According to r²SCAN with HSE06 band edges, crystalline Re on top of Al2O3 (remark: a learned potential made the glass; doubtful) has a p-type SBH of 4.002 eV. At the r²SCAN with HSE06 band edges level, CoSi2 on Si(001), with segregated Ge (remark: this method failed its lab check) shows an n-type SBH of 0.61 eV and a p-type SBH of 0.51 eV.